First-principles data

Q: What does DFT-r2SCAN give for tetragonal TaReC (space group P4/nmm)?
A: The magnetic moment per atom is 0.00 Bohr magnetons per atom.

Task: estimate the DFT-r2SCAN result for orthorhombic Rb₂Zn₅Sb₄ (space group Cmcm).
Answer: magnetic moment per atom 0.00 Bohr magnetons per atom

Q: What does r²SCAN+rVV10 give for trigonal AcFeN₂ (space group P3₁21)?
A: The magnetic moment per atom is 0.00 Bohr magnetons per atom.

Q: What does DFT-r2SCAN give for rhombohedral VMo₂C₂ (space group R3̄m)?
A: The magnetic moment per atom is 0.00 Bohr magnetons per atom.

Task: estimate the DFT-r2SCAN result for orthorhombic TlSr₁₂Cu₁₁Sc₁₂Se₃₆ (space group Imm2).
Answer: magnetic moment per atom 0.00 Bohr magnetons per atom

Task: estimate the DFT-r2SCAN result for tetragonal YPtIn₅ (space group P4/mmm).
Answer: magnetic moment per atom 0.00 Bohr magnetons per atom

Task: estimate the r²SCAN+U result for triclinic Nd₈Cr₇IrO₂₄ (space group P1̄) (remark: 4f moments left out).
Answer: magnetic moment per atom 0.07 Bohr magnetons per atom

Q: What does DFT-r2SCAN give for kesterite Cu₂BeSnSe₄?
A: The magnetic moment per atom is 0.00 Bohr magnetons per atom.